r²SCAN predicts that Al₂InN₃(11-20) surface in P3m1, No. 156 (6.5 Å thick film) has a calculated Eg (direct) of 1.586 eV.

GGA-PBE gives ordered Hf₀.₂₅Zr₀.₅Ti₀.₂₅Si in Pm, No. 6 a bulk elastic modulus of 144 GPa.

HSE06@PBE predicts that a sheet of ordered SnSe₀.₅Te₀.₅ in P2₁/m, No. 11 (1L) has a calculated Eg (direct) of 1.273 eV.

r²SCAN+D3(BJ) predicts that a sheet of ordered W₀.₅Mo₀.₅STe in Cm, No. 8 (3 monolayers) has a me* of 0.47 mₑ.

r²SCANh gives a Ba_K center (6-fold site) in K₂Rb₂OBr₂ in Imm2, No. 44 (Ba doping level: 25%) a calculated gap between the highest occupied and lowest unoccupied levels of 0.000 eV.

HSE06@PBE predicts that anticotunnite sodium sulphide(001) surface (16.6 Å thick film) has a calculated bandgap energy of 2.91 eV.

GGA-PBE predicts that the (11-20) surface of ZnSiN2 in P3m1 (4.6 Å film) has an ionization potential of 5.57 eV.

PBE0@PBE gives ordered PbMo₀.₅W₀.₅O₄ in I-4, No. 82 a calculated bandgap energy of 4.86 eV.

LDA predicts that ordered TaAs₀.₅P₀.₅(010) surface in Imm2, No. 44 (3.4 Å thick film) has an electron affinity χ of 5.02 eV.

r²SCAN predicts that MoGe(10-10) surface in P6/mmm, No. 191 (15.6 Å thick film) has a D(E) averaged from about 0.2 eV below to about 0.2 eV above EF of 0.580 states/eV per atom.

r²SCAN gives a neutral V_W center (8-fold site) in W₃Nb in Cmmm, No. 65 (supercell of 36 atoms) an average outward displacement of the defect's nearest neighbors of -0.032 angstrom and a largest atomic shift in the host crystal of 0.054 angstrom.

r²SCAN gives NbHfCN(11-20) surface in R3m, No. 160 (4.8 Å thick film) (remark: doubtful: it includes the strain energy of another functional's geometry) a surface energy σ of 3.18 J m-2.

r²SCAN predicts that ordered Sn₀.₅Si₀.₅O₂ in C2, No. 5 has a mh* (harmonic average over directions) of 2.137 mₑ.

r²SCAN+rVV10 gives a N_S center in 1T-hafnium disulfide in P-3m1, No. 164 (1/18 substitution) a substitution energy of 1.81 eV.

PBE0 gives thortveitite-type manganese(II) pyrophosphate (remark: not the ground state) a largest local spin magnetic moment μ_spin of 4.232 μB.

rev-vdW-DF2 predicts that ordered Si₂.₅Ge₁.₅C(100) surface in I-4m2, No. 119 (3.6 Å thick film) (remark: doubtful: it includes the strain energy of another functional's geometry) has a surface energy σ of 0.88 J m-2.